crystal; symmetry; system; method; remark; result
ordered EuS0.5Te0.5; P4/mmm, no. 123; -; r²SCAN; doubtful; "density of states within about 0.2 eV of the Fermi level 0.361 states/eV per atom; spin polarisation near the Fermi level 93.45 %"
rutile-type IrO2; -; -1.6% [100] uniaxial strain; PBE; -; "density of states within about 0.2 eV of the Fermi level 0.510 states/eV per atom; energy relative to the unstrained cell 0.963 meV/atom; uniaxial stress, positive in tension -1.624 GPa"
OsO3; Pm-3m, no. 221; -; PBEsol; -; "density of states within about 0.2 eV of the Fermi level 0.388 states/eV per atom; mean Fermi velocity 6.926 10⁵ m/s; shear modulus (Hill average) 123.6 GPa; Young's modulus (Hill average) 318.3 GPa; elastic constant C11 620.4 GPa; elastic constant C12 65.10 GPa"
PdNi; Pm-3m, no. 221; -; revPBE; -; "density of states within about 0.2 eV of the Fermi level 1.460 states/eV per atom; mean Fermi velocity 2.816 10⁵ m/s; spin polarisation near the Fermi level -76.67 %; largest spin moment on one atom 0.856 μB"